First-principles data

ordered Sr$_{0.5}$Ca$_{0.5}$TiN$_{2}$ (P4mm) / PET-OMAD-S (machine-learned potential) / bulk modulus B 133 GPa
Lu3Sb2S (P-3m1) / OFR2 / DOS near E$_{F}$ (about ±0.2 eV) 0.252 states/eV per atom